a free-standing (111) film of 5 cation layers cut from non-polar orthorhombic (Pbcn) ZrO2, indexed on a 5.0 × 5.6 × 5.2 Å cell, with 1 HF taken up on each face per 48 Å² cell
functional: r²SCAN+rVV10
remark: not checked against measurements; the Pbcn crystal isn't quite a minimum; it may have no barrier to the lower form; only metastable
surface excess stress parallel to the cell edge of length 7.22 Å (positive values indicate tension): 4.05 N/m
surface stress f⊥ (perpendicular to the 7.22 Å cell edge, positive for tension): 3.23 N/m
abs. shear surface stress (along the 7.22 Å cell axis): 1.35 N/m